Simulation summary

Formula; Symmetry; System; Theory; Remark; Result
Pu-In compound PuIn; #123; (110) surface, 11.0 Å thick film; PBEsol+SOC; -; density of states within about 0.2 eV of the Fermi level 2.706 states/eV per atom
Ti-Co-In compound Ti2Co2In; #127; (100) surface, 10.5 Å thick film; DFT-r2SCAN; -; density of states within about 0.2 eV of the Fermi level 0.729 states/eV per atom
Au-Ag compound AuAg3; #12; (010) surface, 5.7 Å thick film; r2SCAN+D3(BJ); -; density of states within about 0.2 eV of the Fermi level 0.306 states/eV per atom
CaRuSn; -; (100) film, about 9 Å thick (on the ordered crystal's own axes), with Sr for the outermost Ca; DFT-HSE06; -; density of states within about 0.2 eV of the Fermi level 0.339 states/eV per atom
La-Rh compound La2Rh; -; (11-20) thin film, approx. thickness 8 Å, Y instead of the outermost La; DFT-r2SCAN; -; density of states within about 0.2 eV of the Fermi level 1.102 states/eV per atom
Mn-Fe-Co compound Mn2FeCo; #139; (100) surface, 6.9 Å thick film; DFT-PBEsol; doubtful; "density of states within about 0.2 eV of the Fermi level 1.473 states/eV per atom; spin polarisation near the Fermi level -28.27 %; largest spin moment on one atom 2.404 μB"
Cr-Mn compound Cr2Mn; -; (0001) thin film, t_film ≈ 12 Å, surface ∥ parent {111}_cubic; DFT (LDA); -; density of states within about 0.2 eV of the Fermi level 1.368 states/eV per atom
manganese aluminum silicide (Mn2AlSi); -; (100) thin film, ~8 Å thick, indexed on the ordered crystal's axes; DFT-HSE06; -; "density of states within about 0.2 eV of the Fermi level 0.262 states/eV per atom; spin polarisation near the Fermi level 0.65 %; largest spin moment on one atom 3.629 μB"
Ru-Co-Ni compound RuCoNi2; #187; (11-20) surface, 7.6 Å thick film; BEEF-vdW; -; "density of states within about 0.2 eV of the Fermi level 1.555 states/eV per atom; spin polarisation near the Fermi level -35.99 %; largest spin moment on one atom 1.913 μB"
Nb-Pd-Zn compound NbPdZn2; #123; (110) surface, 8.1 Å thick film; rMS-RPBEl; doubtful; density of states within about 0.2 eV of the Fermi level 0.647 states/eV per atom
barium zinc aluminum silicide (BaZnAlSi2); #119; -; DFT-r2SCAN; -; density of states within about 0.2 eV of the Fermi level 0.372 states/eV per atom
SnSi8C; #160; (11-20) surface, 7.5 Å thick film; DFT-PBEsol; -; density of states within about 0.2 eV of the Fermi level 0.271 states/eV per atom
lanthanum nickel germanide (La2Ni3Ge); #187; -; r2SCAN+rVV10; -; density of states within about 0.2 eV of the Fermi level 0.645 states/eV per atom
α-TiAu; -; -; DFT-r2SCAN; -; "density of states within about 0.2 eV of the Fermi level 0.503 states/eV per atom; mean Fermi velocity 4.439 10⁵ m/s"
Co-In compound CoIn2; #70; (010) surface, 7.0 Å thick film; DFT-HSE06; -; "density of states within about 0.2 eV of the Fermi level 0.247 states/eV per atom; spin polarisation near the Fermi level 8.32 %; largest spin moment on one atom 1.776 μB"
hafnium niobium nitride (HfNb2N); #129; (100) surface, 9.7 Å thick film; mBEEF; -; density of states within about 0.2 eV of the Fermi level 0.819 states/eV per atom